DFT results

DFT-r2SCAN predicts that monoclinic GeIn5Mg6 (P2/m) has a permittivity at 633 nm (ε1) of -16 and a permittivity at 633 nm (ε2) of 22.